When In₆PNAs₂Sb₂ (Cm, monoclinic) is calculated with PBEsol, the In₃PAsSb–In₃NAsSb mixing energy (Cm endmembers as reference) is 1.358 meV atom⁻¹.